Calculated properties

Hg substituting for Ga in Ni3Zn3Ga (space group R-3m) (1 in 4) was studied in DFT (LDA), where its electronic density of states near the Fermi level (within about 0.4 eV) equals 0.441 states/eV per atom.